Calculated properties

[HISS] Ta6Zn2GaAl3 (C2): DOS within ~0.4 eV of E_F = 0.267 states/eV per atom, formation energy referenced to the Amm2 phases of Ta₂ZnAl and Ta₂GaAl = -14.67 meV per atom
[r2SCAN+SOC] NiPt₂Au₉ (C2/m): DOS within ~0.4 eV of E_F = 0.511 states/eV per atom
[DFT (PBEsol)] SrPd₃Au₂ (Cmmm) (remark: doubtful: the average over energy may be far from the value at the Fermi level itself, and can even change the other way): DOS within ~0.4 eV of E_F = 0.602 states/eV per atom
[DFT (PBEsol)] NiAs-type PtSn (P6₃/mmc): DOS within ~0.4 eV of E_F = 0.382 states/eV per atom
[HSE06+D3(BJ)] IrSnSe₄ (P-1): DOS within ~0.4 eV of E_F = 0.412 states/eV per atom
[DFT-LDA] GePbSi₂C₃Sn (Cm): DOS within ~0.4 eV of E_F = 0.074 states/eV per atom, formation energy referenced to the Cm phases of GeSi₃C₃Sn and GePb₃C₃Sn = 51.78 meV per atom
[DFT-LDA] ScPdAg (Fmm2): DOS within ~0.4 eV of E_F = 0.545 states/eV per atom
[DFT (r2SCAN)] GdIr2Si2 (I4/mmm): DOS within ~0.4 eV of E_F = 0.298 states/eV per atom, highest spin moment of any atom = 7.162 μ_B
[DFT-LDA] CrAl₅ (P6₃22), keeping the MoAl₅ lattice: DOS within ~0.4 eV of E_F = 0.319 states/eV per atom
[r2SCAN+D3(BJ)-ATM] ScZn₂ (Cmmm): DOS within ~0.4 eV of E_F = 0.613 states/eV per atom, Drude ħω_p (rms average over x, y and z) = 5.728 eV, direction-averaged ρλ = 9.762 10⁻¹⁶ Ω m², structural energy difference relative to the P6/mmm form = 0.04 meV per atom
[DFT (PBEsol)] In₃Sn₂PbSb₃ (R3): DOS within ~0.4 eV of E_F = 0.395 states/eV per atom, isotropic shear modulus μ (Hill approximation) = 18.40 GPa, E_VRH = 48.22 GPa, highest zone-center phonon frequency of the computed cell = 132.1 cm^-1, formation energy referenced to the P3m1 phases of InSnSb and InPbSb = 2.406 meV per atom, Poisson's ratio (Hill) = 0.310
[DFT-LDA] Nb2WAlC2 (P63mc): DOS within ~0.4 eV of E_F = 0.381 states/eV per atom
[vdW-DF-cx] FeCoPt₂ (P4/mmm): DOS within ~0.4 eV of E_F = 0.911 states/eV per atom, spin polarisation in the vicinity of the Fermi level = -37.25 %, highest spin moment of any atom = 2.952 μ_B
[DFT-LDA] Ni₂CuAl₃ (P2/m): DOS within ~0.4 eV of E_F = 0.304 states/eV per atom
[r2SCAN-L] Ti2Ni3 (C2/m): DOS within ~0.4 eV of E_F = 0.877 states/eV per atom
[hybrid DFT (HSE06)] PtAg (Fddd): DOS within ~0.4 eV of E_F = 0.497 states/eV per atom, highest zone-center phonon frequency of the computed cell = 190.0 cm^-1
[M06-SX] ordered Sn₀.₅Ge₀.₅Te (Pm): DOS within ~0.4 eV of E_F = 0.073 states/eV per atom
[DFT (PBEsol)] Sr₃CaAu₄Sb₄ (Fmm2): DOS within ~0.4 eV of E_F = 0.288 states/eV per atom, highest zone-center phonon frequency of the computed cell = 182.3 cm^-1
[DFT (PBEsol)] TiNi₃ (Fmmm): DOS within ~0.4 eV of E_F = 0.965 states/eV per atom
[hybrid DFT (HSE06)] CoFe₂Cu₂ (P2/m): DOS within ~0.4 eV of E_F = 0.336 states/eV per atom, spin polarisation in the vicinity of the Fermi level = -37.54 %, highest spin moment of any atom = 3.281 μ_B
[hybrid DFT (HSE06)] Mg₆Ga₃Si₂Ge (C2), -1.6% (001) biaxial strain: DOS within ~0.4 eV of E_F = 0.166 states/eV per atom, strain energy per atom = 4.656 meV per atom, ⟨σ_∥⟩ (tension positive) = -2.443 GPa
[DFT-LDA] Y₂GaSi (Pm): DOS within ~0.4 eV of E_F = 0.659 states/eV per atom
[r2SCAN+rVV10] Zr₂Pt₂Se₇Te (P3m1), under uniaxial strain of +1% in the [1-100] direction: DOS within ~0.4 eV of E_F = 0.205 states/eV per atom
[DFT (PBEsol)] Pd₂CuSn (Fmmm): DOS within ~0.4 eV of E_F = 0.379 states/eV per atom, highest zone-center phonon frequency of the computed cell = 216.8 cm^-1